Calculated properties

compound	symmetry	system	method	remark	result
monoclinic HfO2	P2_1/c	complex formed by Sn incorporated on the Hf sublattice and W incorporated on the Hf sublattice, charge +1, spin 1/2, about C1 symmetry, nucleus: O with 1 W at 2.01 Å and 2 Hf at 2.17 to 2.24 Å, 2.01 Å from the atom with the most spin	HSE06	-	isotropic ¹⁷O hyperfine coupling a 0.44 MHz; axial ¹⁷O hyperfine coupling b (A∥ = a + 2b) -6.45 MHz; quadrupole coupling eQVzz/h of ¹⁷O -3.13 MHz; field-gradient asymmetry η 0.50; net spin on the atom (in its Voronoi cell) 0.042 electrons; net p spin on the atom (in its PAW sphere) 0.015 electrons
bare TiN(100)	-	ordered monolayer of the phosphonic acid C7H9O3P (R-PO(OH)2 → RPO3H* + ½ H2, R = benzyl)	BEEF-vdW on rev-vdW-DF2 geometries	this kind of calculation missed its lab check	packing density with the lowest energy per molecule (out of 3.2, 3.74 and 4.48) 3.20 molecules/nm²
Mg/InP(110) (single adatom, bare surface)	-	-	transition-state theory on rev-vdW-DF2 with r²SCAN+rVV10's prefactor	the same calculation in r2SCAN+rVV10 missed its lab check on barriers; the adatom is metastable, as it's lower once it enters or rearranges the surface; the prefactor is assumed, and may be tenfold off	rate per path of hopping in the easiest direction (25 °C) 28 s⁻¹; rate per path of hopping in the easiest direction (100 °C) 5500 s⁻¹; rate per path of hopping in the easiest direction (250 °C) 2.2e+06 s⁻¹; rate per path of hopping in the easiest direction (400 °C) 6.2e+07 s⁻¹
bixbyite In2O3	Ia-3	Ga on In's site next to Ga on In's site, in its lowest form at each charge	HSE06	the supercell may bias an open shell's anisotropy; not checked against measurements	lowest principal value of the elastic dipole (positive if it expands the crystal) (charge +1, Fermi level at the valence band top) -16.6 eV; middle principal value of the elastic dipole (positive if it expands the crystal) (charge +1, Fermi level at the valence band top) -14.2 eV; highest principal value of the elastic dipole (positive if it expands the crystal) (charge +1, Fermi level at the valence band top) -12.6 eV
distorted cubic TaN(100) without adsorbates	-	C atom (bonded to H, 2 C and Mg; one of 4 alike) of intact adsorbed MgCp2, surface coverage 0.65 nm⁻²	r²SCAN ΔSCF on r²SCAN+rVV10 geometries	its lab check passed, but had no case like this; the thin slab distorts; the surface is metastable, as it has a lower form; partly dissociated, with a bond stretched by over 18%; the slab is probably too thin, so it may be 0.4 eV off	core-level C 1s binding energy (from the Fermi level, calibrated to one measured line) 285.23 eV
rhombohedral BaTiO3	R3m	Ir incorporated on the Ba sublattice	DD-RSH-CAM	a further charge may be stable	lowest stable charge -1 e
sapphire (Al2O3)	-	complex formed by C incorporated on the O sublattice and Mg incorporated on the Al sublattice, charge state 0, total spin 1/2, approximate point group C1	r²SCAN on HSE06 geometries	-	net spin on all the Al atoms 0.06 electrons; net spin on all the C atoms 0.70 electrons; net spin on all the Mg atoms 0.03 electrons; net spin on all the O atoms 0.21 electrons
clean Co(0001)	-	ordered monolayer of the alkyne C20H38 (R-C≡CH → RCC* + ½ H2, R = octadecyl), molecular coverage 5.44 nm⁻², 2 per periodic cell	rev-vdW-DF2	-	number of gauche bonds in the tails 0 per cell; mean number of bonds to the surface 6 per molecule; mean bond length from the molecule's C to the surface's Co 2.02 Å
4H-SiC	-	complex formed by B incorporated on the C sublattice and a F interstitial, 4H polytype, charge +1, Cs symmetry, atom: the defect's B, with 1 F and 3 Si as neighbours	r²SCAN	-	on-site force constant (stiffest axis, with all other atoms held) 27.7 eV/Å²; on-site force constant (middle axis, with all other atoms held) 24.7 eV/Å²; on-site force constant (softest axis, with all other atoms held) 12.0 eV/Å²
monoclinic Ga2O3	-	complex formed by Ca incorporated on the Ga sublattice and Zn incorporated on the Ga sublattice, charge -1, spin 1/2, on the Ga site with 4 O at a mean 1.84 Å and the Ga site with 6 O at a mean 2.00 Å, about C1 symmetry, nucleus: Ga with 4 O at 1.83 to 1.87 Å, 3.43 Å from the atom with the most spin	PBEsol on HSE06 geometries	-	quadrupole coupling eQVzz/h of ⁶⁹Ga -16.9 MHz; net spin on the atom (in its Voronoi cell) -0.001 electrons
Ta2N (tantalum nitride)	P-31m	Y diffusing by the vacancy mechanism, substitutional on the Ta site, paired with V_Ta	r²SCAN	not checked against measurements; activation energies built on it missed their lab check	migration barrier (within the (001) plane) 3.68 eV; upper bound on the migration barrier (in all three dimensions) 4.27 eV; top of the highest hop in which the guest moves (above the lowest guest-vacancy pair) 2.34 eV
gas-phase reaction of the precursor Rh(C2H4)2(acac) with the co-reactant PH3, giving RhH(C2H4)2(acac)(PH2) by oxidative addition	-	acac: acetylacetonate	r²SCAN-D4//ωB97X-D3(BJ)	the same calculation in ωB97M-V missed its lab check on transition metals' reaction enthalpies	reaction enthalpy at 298 K 11.0 kJ/mol
Sn at the Σ9 symmetric tilt GB in bcc Mo with boundary plane (221) and tilt axis [1-10]	-	occupying Mo lattice sites, 3.36 solutes per nm²	LAK + Landauer transport	the same calculation in r2SCAN missed its lab check on pure metals' clean boundaries; may not be converged	specific resistance added to the clean boundary's 0.245 fΩ m²; specific resistance 1.19 fΩ m²; mean electron reflection probability 57.8 %; Landauer conductance per area 0.4857 ×10¹⁵ S/m²
wurtzite AlN	P63mc	Ga on Al's site next to O on N's site, charge 0, spin 1/2, about Cs symmetry	DD-PBE0 on HSE06 geometries	this charge is never the stable one	net spin on all the Al atoms 0.15 electrons; net spin on all the Ga atoms 0.39 electrons; net spin on all the N atoms 0.31 electrons; net spin on all the O atoms 0.15 electrons
surface reaction cyclo[CCCH2CHCHCHCHCH2]ad → cyclo[CCCH2CHCHCHCHCH]ad + Had on Al/Cu-terminated θ-CuAl2(101)	-	-	harmonic transition-state theory on rev-vdW-DF2	this method missed its lab check on barriers	log10 of the forward rate constant in s⁻¹ (200 °C) 3.6; log10 of the forward rate constant in s⁻¹ (300 °C) 5.4; log10 of the forward rate constant in s⁻¹ (400 °C) 6.7; log10 of the backward rate constant in s⁻¹ (300 °C, per site at unit coverages) 2.2
amorphous SiO2 with one OH group to six Si (modelled as Si36O75H6)	-	reaction Si-O + CH3OH → Si-OCH3 + H-O of one molecule with one Si-O bond, at one 1.63 Å bond picked for a low transition state, with the attacked Si bonded to 4 O, and the leaving O to 2 Si at an angle of 136° to the bond	r²SCAN on r²SCAN+rVV10 geometries	barely checked against measurements; the glass is a bond-switching model; other bonds change too; probably about 0.2 eV too low, to judge by coupled cluster on molecules	activation barrier (from the molecule's lowest state beside the bond) 0.65 eV
Si3H8 adsorbed on Ni-terminated δ-Ni2Si(100) (axes b < a < c) precovered with 5.7 CO per nm²	-	1.05 nm² cell	optB88-vdW//rev-vdW-DF2	the same calculation in rev-vdW-DF2 missed its lab check on clean surfaces; the layer rearranges into a higher form than its reference, and a lower one may exist; it may split as it lands; an adsorbate has partly split	change in adsorption energy from the clean surface (positive if weaker) 1.76 eV
SiHCl3* dissociation into SiHCl2* and Cl* on Si-terminated TaSi2(10-12) with 7.9 preadsorbed Br atoms per nm²	-	slab cell with a surface area of 1.53 nm²	harmonic transition-state theory on optB88-vdW//rev-vdW-DF2	the same calculation in rev-vdW-DF2 missed its lab check on clean surfaces' barriers; the surface itself rearranges; the layer rearranges into a lower form than its reference; the layer rearranges into a higher form than its reference, and a lower one may exist; the layer has a lower arrangement that the search missed; may include a further rebuilding of the surface; only an estimate, as no saddle converged	log10 of the backward rate constant in s⁻¹ (300 °C, per site at unit coverages) 1.0
Bi at the coincidence interface of Mo(110) with Ru(0001)	-	one solute atom per 1.05 nm², matched at 15:16 surface cells, rotated by 24.7°, Ru strained by 3% and 0.9%	RPBE	the same calculation in r2SCAN missed its lab check; an idealized interface, with no sites tried inside the Ru	Rice-Wang change in the work of separation per solute atom (negative if embrittling) (solute on the Mo fracture surface) -3.28 eV
the aqueous cleavage of the Si-Si bond of SiH(OH)-Si on an edge of a ten-atom cage cut from silicon and capped with H, as on a (100) face (a cluster model of silicon) by water (helped by NH3)	-	3 further explicit waters, etchant at 1 mol/L, direct path with no adduct	LC-ωPBE-D3(BJ)/SMD//B3LYP-D4	this method missed its lab check	Gibbs energy of the reactant complex relative to the separated reactants (25 °C) 15.1 kJ/mol; Gibbs energy of the first transition state relative to the separated reactants (Si-O forms, Si-Si breaks and H transfer, 25 °C) 50.5 kJ/mol; Gibbs energy of the intermediate relative to the separated reactants (with the bond broken and a new group on the center, 25 °C) 35.6 kJ/mol; Gibbs energy of the second transition state relative to the separated reactants (H transfer, 25 °C) 47.6 kJ/mol; Gibbs energy of the product complex relative to the separated reactants (25 °C) -49.6 kJ/mol
amorphous 2:3:1 indium-gallium-zinc oxide	-	O atom (bonded to 2 In and 1 Ga; 2.70 Å from the defect) at an O vacancy with one H 5.5 Å away (charge +1; as H on metal; the missing O was bonded to 1 In and 2 Ga; the metals nearest to the vacant site are Ga at 1.8 Å, Ga at 2.1 Å, In at 2.3 Å, Ga at 2.8 Å and Ga at 3.3 Å)	r²SCAN	not checked against measurements; a learned potential made the glass; without the cell's charged background, about 0.2 eV higher per unit of positive charge; with the core hole its sign may differ	initial-state O 1s binding-energy shift (relative to its element's mean in the defect-free film) 0.09 eV; initial-state O 1s binding-energy shift (relative to the same atom without the defect) 0.00 eV
HfC (hafnium carbide)	Fm-3m	migration of the Sb interstitial	PBEsol on r²SCAN geometries	not checked against measurements	migration barrier (in all three dimensions) 4.46 eV; solution energy at the highest saddle (against bulk Sb) 14.14 eV; energy of the true interstitial above the lowest form, where it takes a host atom's site 3.01 eV; migration barrier as a true interstitial, never resting on a host atom's site 1.45 eV
gaseous TiCp(NMe2)3	-	name: (cyclopentadienyl)tris(dimethylamido)titanium	G0W0@ωB97X-D3(BJ)//ωB97X-D3(BJ)	not checked against measurements	binding energy of occupied level 1 (counted from the highest, with levels of like energy grouped) 7.3 eV; binding energy of occupied level 2 (counted from the highest, with levels of like energy grouped) 7.9 eV; binding energy of occupied level 3 (counted from the highest, with levels of like energy grouped) 8.1 eV; binding energy of occupied level 4 (counted from the highest, with levels of like energy grouped) 8.9 eV; binding energy of occupied level 5 (counted from the highest, with levels of like energy grouped) 10.6 eV; binding energy of occupied level 6 (counted from the highest, with levels of like energy grouped) 11.0 eV
near-interface V_O, SiO2 on Si-strained Si0.75Ge0.25(001)	-	0.9 Å into the Si0.75Ge0.25 from interface 1, total charge 0, reaction: Si-Si + HCl → Si-Cl + H-Si	r²SCAN	one path at one site in one model; an end point may not be fully relaxed; not checked against measurements	energy of the initial state relative to the neutral site alone and HCl in the gas 0.53 eV; energy of the final state relative to the neutral site alone and HCl in the gas -0.62 eV